r²SCAN run on Sr2HfTaO6 [#14] finished: bulk modulus B0 = 174 GPa
PBEsol run on Ba2WRe2O12 [C2/c] finished: bulk modulus B0 = 29 GPa